{"formula": "nickel(II) oxide", "case": "2D sheet, +2.4% uniaxial strain in its plane, at right angles to a shortest lattice vector, other dimensions held", "xc": "DFT (PBEsol)", "near-Fermi-level density of states (DOS, window half-width ≈ 0.2 eV) [states/eV per atom]": 0.702, "spin polarisation in the vicinity of the Fermi level [%]": -42.83, "maximum local spin moment [μB]": 0.883, "elastic strain energy [meV per atom]": 8.473, "uniaxial stress as force per unit width (positive for tension) [N/m]": 3.178}
{"formula": "lanthanum vanadium telluride LaVTe4", "sg": "P2/m", "xc": "r²SCAN+D3(BJ)-ATM", "near-Fermi-level density of states (DOS, window half-width ≈ 0.2 eV) [states/eV per atom]": 0.657, "spin polarisation in the vicinity of the Fermi level [%]": 59.67, "maximum local spin moment [μB]": 1.770}
{"formula": "Cd2PtZn", "sg": "P4/mmm", "case": "-2.4% biaxial strain in the (001) plane", "xc": "rev-vdW-DF2", "near-Fermi-level density of states (DOS, window half-width ≈ 0.2 eV) [states/eV per atom]": 0.343, "avg. Fermi velocity vF [10⁵ m/s]": 9.705}
{"formula": "zirconium titanium niobium nitride ZrTi2Nb2N5", "sg": "R3m", "xc": "LAK", "remark": "doubtful: the k-mesh, or the interpolation on it, may be too coarse", "near-Fermi-level density of states (DOS, window half-width ≈ 0.2 eV) [states/eV per atom]": 0.428}
{"formula": "niobium tungsten sulfide NbWS4", "sg": "P-6m2", "xc": "r²SCAN+D3(BJ)-ATM", "near-Fermi-level density of states (DOS, window half-width ≈ 0.2 eV) [states/eV per atom]": 0.425}
{"formula": "hafnium titanium tantalum nitride HfTiTaN3", "sg": "P3m1", "xc": "DFT (PBE)", "near-Fermi-level density of states (DOS, window half-width ≈ 0.2 eV) [states/eV per atom]": 0.367}
{"formula": "strontium diazenide", "sg": "I4/mmm", "xc": "DFT (PBEsol)", "near-Fermi-level density of states (DOS, window half-width ≈ 0.2 eV) [states/eV per atom]": 0.488, "avg. Fermi velocity vF [10⁵ m/s]": 5.349}
{"formula": "Au2In", "sg": "P63/mmc", "xc": "DFT-LDA", "near-Fermi-level density of states (DOS, window half-width ≈ 0.2 eV) [states/eV per atom]": 0.299}